Calculations on the band of the bend of OH bonded to Si (the lower in wavenumber of 2 such; one mode per cell) at the reacting site after the step O-HfCl3* + iPrOH → O-HfCl2(OiPr)* + HCl (earlier: HfCl4 binds at O-H and loses Cl as HCl) on α-cristobalite SiO2(101) with 4.9 single silanols per nm² (1.6 nm² cell) with PBEsol (remark: not checked against measurements; another conformer than in r2SCAN+rVV10; the product may have lower forms; rough, from few k-points) yield an infrared intensity (per cell, summed over both in-plane directions) of 5.2 km/mol. Calculations on N segregated to the coincidence interface between Cu(111) and Ti(0001) (solute coverage 1 atom per 0.66 nm², 4:3 coincidence cell, 30° rotation, Ti strained -0.6% and -0.6%) with r²SCAN (remark: this method missed its lab check; an idealized interface, with no sites tried inside the Ti; a lower, rearranged form isn't counted; the conductor would break within itself first) yield a Rice-Wang change in the work of separation per solute atom (negative if embrittling) (solute on the Ti fracture surface) of -0.94 eV and a change in the work of separation per area (solute on the Ti fracture surface) of -0.23 J/m². Calculations on a Ge dangling bond with mixed back-bonding (two Si, one Ge) near SiO2-covered relaxed Si0.5Ge0.5(001) (1.4 Å into the Si0.5Ge0.5 from interface 1, total charge 0, reaction: Ge-F + H2O → Ge-OH + HF) with r2SCAN+rVV10 (remark: one path at one site in one model; not checked against measurements) yield an energy of the initial state relative to the neutral passivated site alone and H2O in the gas of -0.45 eV, an energy of the transition state relative to the neutral passivated site alone and H2O in the gas of 0.54 eV and an energy of the final state relative to the neutral passivated site alone and H2O in the gas of -0.25 eV. Calculations on gaseous CoCp(CO)(py) (name: carbonyl(cyclopentadienyl)(pyridine)cobalt) with r2SCAN-D4//ωB97X-D3(BJ) (remark: a ground state's spin is unsure) yield an electronic energy of the singlet relative to the triplet of -0.35 eV. Calculations on a kink in the close-packed steps (A and B in turn) on the (0001) surface of Ti (P63/mmc) (unreconstructed, from the vicinal (-1 3 -2 18) surface with kinks 7.2 Å apart and terraces 9.0 Å wide, mean of the A and B steps, mean over the Ti atoms with 10 neighbours within 3.41 Å) with PBEsol yield an outward displacement from the bulk site (normal to the vicinal surface) of -0.11 Å, a mean change in its bond lengths from the bulk of -1.3 % and a centre of its occupied d states (relative to the Fermi level) of -1.15 eV. With HSE06 (partly with r2SCAN force constants) + T-matrix and Boltzmann transport, we obtain for K_Ga in beta-Ga2O3 (q = -2 defects on Ga(oct) sites at 1E20/cm³, excl. free-carrier scattering, directional avg.) (remark: the same calculation in r2SCAN missed its lab check on dopants that give free carriers; the defect's scattering is probably a little low; probably a little high, from the phonon mesh) a reduction of the lattice thermal conductivity at 300 K of 19 % and an added thermal resistivity at 300 K of 15 m K/kW. With r²SCAN, we obtain for a Ga atom (bonded to 4 O; 3.59 Å from the defect) (the higher in shift of 2 such) at an O vacancy holding two H (charge 0; as two H on metals; the missing O was bonded to 1 In, 1 Ga and 2 Zn; nearest metals In at 2.1 Å, Zn at 2.1 Å, Zn at 2.1 Å, Ga at 2.5 Å and Zn at 3.4 Å) in amorphous mixed oxide of indium, gallium and zinc in the atomic proportions 1:1:2 (remark: not checked against measurements; a learned potential made the glass; with the core hole its sign may differ) an initial-state Ga 1s binding-energy shift (relative to its element's mean in the defect-free film) of 0.20 eV and an initial-state Ga 1s binding-energy shift (relative to the same atom without the defect) of 0.01 eV. With r2SCAN+rVV10, we obtain for a shorted capacitor of polar (Pca21) Hf0.5Zr0.5O2 (001) between TaC(001) electrodes (8 cation planes thick, ordered alloy, rock-salt TaC strained to fit the film, abrupt single-domain model, polarization counted from cubic fluorite) (remark: this method missed its lab check; the electrode is strained by up to 5.3%; includes any change in the interface's bonding) a change in the electron barrier on polarization switching (pointing away from the electrode minus toward it) of 1.54 eV and an effective screening length of 0.187 Å. With RPBE//rev-vdW-DF2, we obtain for H2 adsorbed on Si-terminated tetragonal WSi2(112) precovered with 8.0 Cl per nm² (1.24 nm² cell) (remark: the same calculation in rev-vdW-DF2 missed its lab check on clean surfaces; the surface itself rearranges; the layer has a lower arrangement that the search missed; may include a further rebuilding of the surface) an adsorption energy (negative if bound) of 0.15 eV and a change in adsorption energy from the clean surface (positive if weaker) of 0.13 eV. With optB88-vdW//rev-vdW-DF2, we obtain for Al(CH3CH(CH2)CH3)2(acac)* → Al(CH3CH(CH2)CH3)(acac)* + CH3CH(CH2)CH3* on the Al/Ru-terminated RuAl(110) surface (acac: acetylacetonate) (remark: this method puts whole depositions too far uphill) a reaction energy (each species adsorbed separately) of -0.44 eV. With rev-vdW-DF2, we obtain for SiHCl3* → SiHCl2* + Cl* on Ru/Si-terminated RuSi(110) (CsCl-type) with 14.4 Si per nm² already adsorbed (lateral cell area: 0.97 nm²) (remark: not checked against measurements; the surface itself rearranges) a reaction energy (each species adsorbed separately) of -0.54 eV. Calculations on wurtzite Al0.67Sc0.33N with Mg on 2.08% of the cation sites and Si on 2.08% of the cation sites (stress-free, one quasi-random Al30Sc16SiMgN48 cell) with HSE06 (remark: the same calculation in r2SCAN+rVV10 missed its lab check) yield an optical permittivity perpendicular to c of 4.73 and an optical permittivity along c of 4.96. With ωB97X-D3(BJ), we obtain for the transition state of the gas-phase ligand exchange Ni(CH2CHCH2)Cp + SiH2I2 → NiCpI + SiH2ICH2CHCH2 (S = 0 pathway, step 2 of 2) a Ni-C distance (bond that the reaction breaks) of 2.04 Å, a Ni-C Mayer bond order (bond that the reaction breaks) of 0.59, a Si-I distance (bond that the reaction breaks) of 3.25 Å, a Si-I Mayer bond order (bond that the reaction breaks) of 0.09, a Ni-I distance (bond that the reaction forms) of 2.45 Å and a Ni-I Mayer bond order (bond that the reaction forms) of 0.97. Calculations on a single Ni adatom on Ir(111) under 1.5% of biaxial compression with transition-state theory on RPBE with r2SCAN+rVV10's prefactor (remark: not checked against measurements) yield a rate per path of hopping in the easiest direction (25 °C) of 1.5e+09 s⁻¹, a rate per path of hopping in the easiest direction (100 °C) of 6.7e+09 s⁻¹, a rate per path of hopping in the easiest direction (250 °C) of 3.8e+10 s⁻¹ and a rate per path of hopping in the easiest direction (400 °C) of 9.8e+10 s⁻¹. With ωB97M-V/SMD//B3LYP-D4, we obtain for the second transition state in the aqueous cleavage of the Si-N bond of SiCl(OH)2-NHSiH3 (a cluster model of nitride with leftover Cl) by F⁻ with NH4⁺ (3 further explicit waters, etchant at 1 mol/L, its parts already together, associative path; at this point: H transfer) a Si-N Wiberg bond order (bond to the leaving group) of 0.52, an intrinsic atomic orbital charge on the central Si of 1.74 e and an intrinsic atomic orbital charge on the leaving N of -1.04 e. Calculations on F-adsorbed Au(111) (θ = 4.6 F/nm², initially adsorbate-free surface) (A = 0.87 nm² per surface cell) with rev-vdW-DF2//r2SCAN+rVV10 (remark: r2SCAN+rVV10 missed its lab check on level shifts) yield a work function of 6.64 eV and a change in work function from the unmodified surface of 1.20 eV. Calculations on substitutional Os on the Ag site at the 1/2⟨110⟩ edge dislocation in Ag (#225) (b = 1/2⟨110⟩, ξ ∥ ⟨112⟩, (111) glide plane, defect repeated periodically every 9.9 Å along the line) with r2SCAN on PBEsol geometries (remark: this method missed its lab check) yield a binding energy to the dislocation (positive if they attract) of 0.00 eV. Calculations on the reaction NH2* + H* → NH3(g) (recombinative desorption) at two neighbouring top atoms (In-NH2 and In-H) on otherwise H-terminated InN(0001) (θ(H) = 3/4, in-plane cell area 1.30 nm²) with HSE06-D3(BJ)//r2SCAN+rVV10 (remark: r2SCAN+rVV10 missed its lab check on barriers; the surface rearranged as it relaxed) yield an activation barrier of 1.38 eV. Calculations on Zr(CH3)2Cp2 adsorbed on Si-terminated ZrSi2(021) (axes c < a < b) with detailed balance with unit sticking on optB88-vdW//rev-vdW-DF2 (remark: the same calculation in rev-vdW-DF2 missed its lab check on binding energies) yield a log10 of the desorption rate constant in s⁻¹ (200 °C) of 5.8, a log10 of the desorption rate constant in s⁻¹ (300 °C) of 8.0 and a log10 of the desorption rate constant in s⁻¹ (400 °C) of 9.5. Calculations on the reaction Co(acac)3(g) + 2 SiH3N(CH3)2(g) → CoSi2(s) + 9/5 CH2CCCCH2(g) + 2 CH3NCH2(g) + 6 CO(g) + 109/10 H2(g) (acac: acetylacetonate) with ωB97M-V with measured sublimation enthalpies and rev-vdW-DF2's formation energy of the solid (remark: this method missed its lab check) yield a reaction enthalpy at 298 K of 14.96 eV. With r2SCAN+rVV10//rev-vdW-DF2, we obtain for the reaction Si3H8* → SiH3SiHSiH3* + H* on Ni/Si-terminated NiSi(111) with 1.9 dmap (1-dimethylamino-2-propoxide) per nm² preadsorbed (1.54 nm² cell, dmap: 1-dimethylamino-2-propoxide) (remark: the same calculation in rev-vdW-DF2 missed its lab check on clean surfaces' barriers; the layer has a lower arrangement that the search missed; any barrier to entering the layer is left out) an energy of the transition state relative to the gas-phase reactant of -0.31 eV. With RPBE//rev-vdW-DF2, we obtain for the reaction Rh(MeCp)(chd)(g) + 12 H2O(g) → Rh(s) + C6H6(g) + 6 CO2(g) + 33/2 H2(g) (chd: 1,3-cyclohexadiene) (remark: this method missed its lab check, putting depositions too far uphill) an electronic reaction energy of 4.52 eV, a reaction free energy with each gas at 1 bar (200 °C) of -3.88 eV, a reaction free energy with each gas at 1 bar (300 °C) of -5.02 eV and a reaction free energy with each gas at 1 bar (400 °C) of -6.21 eV. With DD-r2SCAN, we obtain for Ta on Hf's site next to interstitial H in monoclinic HfO2 (P21/c) (net spin 1 μB at charge +1 and 0 μB at charge 0, in a metastable form at charge +1) (remark: one charge is never the lowest (negative U); a lower electronic state was found; one vibration describes it poorly; the host also self-traps holes; such values missed their lab check) an emission width at 0 K (hole capture at charge 0) of 0.54 eV. With HSE06, we obtain for interstitial H in amorphous In-Si-Zn oxide (In:Si:Zn = 3:1:2) (mean over 6 sites with 1 In + 1 Zn around the site) (remark: a learned potential made the glass; not checked against measurements; in r2SCAN it would probably ionise first at some sites; a larger cell would probably lower r2SCAN's barrier at some sites) a lowest single-hop barrier (charge -1, from H on metal to a hydroxyl) of 1.19 eV.